Computed values

Calculations on MnSc2HfSe6 (Fdd2) with r2SCAN+rVV10 yield a ΔEf of -1.61 eV atom⁻¹.
With r2SCAN+rVV10, we obtain for CuMgCrTe3 (P3m1) a ρ_calc of 6.04 g/cm3, an E_compound − E_competing phases of 83 meV atom⁻¹, an E_coh per atom of 3.36 eV atom⁻¹ and a total DOS at the Fermi energy of 0.16 per eV per atom.